Calculated properties

DFT (PBEsol) run on wurtzite MgTe in P63mc (remark: doubtful) finished: direction-averaged lattice contribution to the thermal conductivity at 300 K = 8.362 W/(m·K), in-plane (⊥ c) lattice thermal conductivity at 300 K = 7.895 W/(m·K), c-axis component of the lattice thermal conductivity tensor at 300 K = 9.295 W/(m·K), directionally averaged lattice thermal conductivity at 300 K without isotope scattering = 8.594 W/(m·K)
hybrid DFT (HSE06) run on Ti4Co2AlGa5 in #107 (remark: doubtful) finished: ΔH_f = -0.43 eV per atom